Formula  Space group  System  Theory  Remark  Result  measured
NaSc3Ga4Hf2N10  R3m, rhombohedral  -  r²SCAN  -  shear modulus 99 GPa; Young's modulus 248 GPa  -
Ba<sub>7</sub>Ca<sub>16</sub>HgBr<sub>48</sub>  P3  -  r²SCAN0  -  volume 36.2 Å³ per atom  -
MoO(AsO<sub>4</sub>)  P4/n  -  r²SCAN+U  -  largest atomic moment 0.42 μB; magnetisation 0.00 T; lead of parallel spins over the best other order -1 meV per magnetic atom  -
Ir<sub>3</sub>PtSn<sub>4</sub>  R3  -  r²SCAN  -  energy of formation -0.12 eV per atom  -
(H3O)NH4Ge2Cl6  R3  -  r²SCAN+rVV10  -  volume 16.7 Å³ per atom  -
YAg<sub>8</sub>Al<sub>4</sub>  I4/mmm  -  r²SCAN  -  density 7.71 g/cm³; energy above competing phases -10 meV/atom; cohesive energy 3.40 eV/atom; states at Fermi level 0.31 per eV per atom  -
GdCuHg<sub>2</sub>Cd<sub>12</sub>S<sub>16</sub>  I-42m  -  r²SCAN+rVV10  -  energy of formation -0.77 eV per atom  -
NaLiCaI4  P2/m  -  r²SCAN  -  volume 35.7 Å³ per atom  -
Rb<sub>2</sub>ZnO<sub>2</sub>(101) slab  Ibam  -  r²SCAN+rVV10  -  surface energy 0.55 J/m²  -
V5Mn4Fe2  I4/mmm  (118) surface  r²SCAN  -  surface energy 2.65 J/m²  -
CaTe<sub>2</sub>O<sub>5</sub>  P4<sub>2</sub>/nbc  -  HSE  -  theoretical least direct gap 4.43 eV  -
ordered inverse spinel dimagnesium titanate  -  -  r²SCAN+U  -  energy of formation -3.19 eV per atom  Mg2TiO4 (Fd-3m): formation enthalpy -2164 kJ/mol (298 K)
MgZn7O8  P3m1  (11-20) surface  r²SCAN  -  surface energy 1.21 J/m²  -
BaAg<sub>2</sub>O<sub>2</sub>  I4<sub>1</sub>/amd  neutral O monovacancy (V<sub>O</sub>), under oxygen-rich conditions  r²SCAN+rVV10  -  defect formation energy 3.01 eV  -
ordered In<sub>0.75</sub>Ga<sub>0.25</sub>N  Pmn2<sub>1</sub>  -  r²SCAN  -  energy of formation -0.22 eV per atom  -
Co<sub>2</sub>NiSn<sub>3</sub>(001) slab  Cmmm  -  r²SCAN  on the Co2NiSn side of (001), with the saddle 0.34 eV below the gas  barrier to splitting gaseous H2S in r2SCAN 0.00 eV  -